Computed values

Task: estimate the non-spin-polarized r2SCAN+rVV10//rev-vdW-DF2 result for the reaction Al(C2H5)2Cl* → Al(C2H5)2* + Cl* on η2-CuAl(001) (remark: the same calculation in rev-vdW-DF2 missed its lab check; these minima needn't be the lowest).
Answer: forward Eb with the local minimum just ahead of the TS on the path as initial state 0.736 eV and reverse reaction barrier, Eb,rev, from the minimum reached by downhill relaxation from the TS to the product side 0.155 eV

Q: What does non-spin-polarized r2SCAN+rVV10//rev-vdW-DF2 give for the reaction OH* → H* + O* on C54-TiSi2(131) (remark: the same calculation in rev-vdW-DF2 missed its lab check; these minima needn't be the lowest)?
A: The forward Eb with the local minimum just ahead of the TS on the path as initial state is 0.699 eV and the reverse reaction barrier, Eb,rev, from the minimum reached by downhill relaxation from the TS to the product side is 1.277 eV.

Task: estimate the non-spin-polarized r2SCAN+rVV10//rev-vdW-DF2 result for HfH(NH)* → Hf(NH)* + H* on HfN(100) (remark: the same calculation in rev-vdW-DF2 missed its lab check; these minima needn't be the lowest).
Answer: forward Eb with the local minimum just ahead of the TS on the path as initial state 1.105 eV and reverse reaction barrier, Eb,rev, from the minimum reached by downhill relaxation from the TS to the product side 0.254 eV